DFT results

compound  symmetry  case  theory  calculated bandgap [eV]
La9Al5S21  P63  -  DFT-HSE06  3.29
monoclinic GaSrLiN2  P2_1/c  -  DFT-HSE06  3.06
monoclinic Ti2HfO6  P2_1/c  non-spin-polarized  DFT-r2SCAN  3.63
orthorhombic ZrPbO4  Cmmm  -  DFT-HSE06  2.49